Calculated properties

| crystal | case | functional | remark | E_ea relative to the bulk conduction-band edge (positively polarised face) [eV] | electron affinity χ of the negatively poled surface, referenced to the bulk conduction band minimum [eV] |
|---|---|---|---|---|---|
| a free-standing (101) film of 6 cation layers cut from polar orthorhombic (Pca21) ZrO2 | polar axis c, with 3 H2O taken up on each face and 1 × (H⁺ taken off on the positive face and H⁺ added on the negative face) per 37 Å² cell | one-shot HSE06 on r2SCAN+rVV10 orbitals and geometries | not checked against measurements; sensitive to the arrangement of H; the k-mesh can miss a band edge | 0.59 | 0.92 |